[HSE06 on r2SCAN geometries] a-InGaZnO4 (cooling rate 3 K/ps), In atom (bonded to 5 O; 3.98 Å from the defect) at an O vacancy holding one H (charge -1; as H on metal; the missing O was bonded to 1 Ga and 2 Zn; nearest metals Ga at 1.8 Å, Zn at 2.0 Å, Zn at 2.7 Å, Ga at 3.0 Å and Ga at 3.3 Å) (remark: such values missed their lab check, which had only other elements; a learned potential made the glass; metals trap two of the electrons, and in HSE06 such forms are almost never as stable as charge +1; includes a lasting rearrangement of the glass): QCC C_Q for In-115 = 98 MHz
[r²SCAN] a-InGaZnO (In:Ga:Zn = 5:1:3), In atom (bonded to 4 O; to 5 O without the defect; 2.88 Å from the defect) at interstitial H (charge -1; as a hydroxyl; nearest metals Zn at 2.4 Å, Zn at 2.5 Å, In at 2.5 Å, In at 2.9 Å and In at 3.3 Å) (remark: such values missed their lab check, which had only other elements; a learned potential made the glass; it may ionize in a larger cell; metals trap two of the electrons, and in HSE06 such forms are almost never as stable as charge +1; includes a lasting rearrangement of the glass): QCC C_Q for In-115 = -151 MHz, quadrupolar asymmetry = 0.77
[LAK on r2SCAN geometries] a-In2O3, In atom (bonded to 6 O at 2.05 to 2.31 Å), defect-free quenched configuration #4 (remark: such values missed their lab check, which had only other elements; a learned potential made the glass): QCC C_Q for In-115 = -172 MHz
[LAK on r2SCAN geometries] amorphous In-Ga-Zn oxide (In:Ga:Zn = 3:1:2), In atom (with a share of the trapped electrons; neighbours O at 2.10, 2.19, 2.22 and 2.34 Å; nearest metal In at 2.81 Å; 3.29 Å from the defect) at interstitial H (charge -1; as a hydroxyl; nearest metals In at 2.6 Å, In at 2.7 Å, In at 3.0 Å, In at 3.0 Å and In at 3.1 Å) (remark: such values missed their lab check, which had only other elements; a learned potential made the glass; the structure isn't a minimum in HSE06; it may ionize in a larger cell; metals trap two of the electrons, and in HSE06 such forms are almost never as stable as charge +1; includes a lasting rearrangement of the glass): QCC C_Q for In-115 = -242 MHz, quadrupolar asymmetry = 0.21
[HSE06 on r2SCAN geometries] amorphous In-Ga oxide (In:Ga = 3:1), In atom (bonded to 6 O; 3.04 Å from the defect) at interstitial H (charge +1; as a hydroxyl; nearest metals In at 2.5 Å, In at 2.7 Å, In at 2.7 Å, In at 2.9 Å and In at 3.0 Å) (remark: such values missed their lab check, which had only other elements; a learned potential made the glass; includes a lasting rearrangement of the glass): QCC C_Q for In-115 = -97 MHz
[LAK on r2SCAN geometries] a-InGaZnO (In:Ga:Zn = 3:1:1), In atom (bonded to 5 O at 2.09 to 2.30 Å), defect-free quenched configuration #3 (remark: such values missed their lab check, which had only other elements; a learned potential made the glass): QCC C_Q for In-115 = 127 MHz
[r²SCAN] a-InGaZnO (In:Ga:Zn = 2:1:1), In atom (bonded to 6 O at 2.12 to 2.24 Å), defect-free quenched configuration #1 (remark: such values missed their lab check, which had only other elements; a learned potential made the glass): QCC C_Q for In-115 = 122 MHz, quadrupolar asymmetry = 0.12
[r²SCAN] a-InGaZnO (In:Ga:Zn = 2:1:3), In atom (bonded to 6 O at 2.09 to 2.36 Å), defect-free quenched configuration #1 (remark: such values missed their lab check, which had only other elements; a learned potential made the glass; the sign means little, as η is near 1): QCC C_Q for In-115 = -177 MHz, quadrupolar asymmetry = 0.91